Calculated properties

crystal	symmetry	method	position of the reflectivity dip [nm]	reflectivity at the dip [%]
AuPbSb	P63mc	r2SCAN+rVV10	470	58
Sc$_4$PdZn$_2$Ga	R$\bar{3}$m, no. 166	r²SCAN	480	41
LaScPt$_2$Ga	I$\bar{4}$m2, no. 119	r²SCAN	460	33
BaMg$_2$Ag	R3m, no. 160	r²SCAN	510	36
LaPt$_2$GeSi	P4/nmm, no. 129	r²SCAN	530	41
CaYNi$_2$Ge$_4$	Amm2, no. 38	r²SCAN	460	41
Sc$_2$Pd$_2$Zn	Immm, no. 71	r²SCAN	510	39
AuSc$_3$N$_2$	P6$_3$/mmc, no. 194	r²SCAN	440	19